- amorphous InGaZnO4 (cooled at 3 K/ps), O atom (bonded to 1 In, 2 Ga and 1 Zn; 3.37 Å from the defect) at an O vacancy holding one H (charge -1; as H on metal; the missing O was bonded to 2 In and 1 Zn; nearest metals Zn at 1.4 Å, Ga at 1.5 Å, In at 2.4 Å, Zn at 2.9 Å and Zn at 3.5 Å): LAK on r2SCAN geometries (remark: such values missed their lab check; a learned potential made the glass; metals trap two of the electrons, and in HSE06 such forms are almost never as stable as charge +1) ¹⁷O quadrupolar coupling constant C_Q -2.02 MHz
- amorphous In-Ga-Zn-O (In:Ga:Zn = 10:1:1), O atom (bonded to 4 In at 2.11 to 2.44 Å), defect-free, melt-quenched sample 3: LAK on r2SCAN geometries (remark: such values missed their lab check; a learned potential made the glass) ¹⁷O quadrupolar coupling constant C_Q 2.06 MHz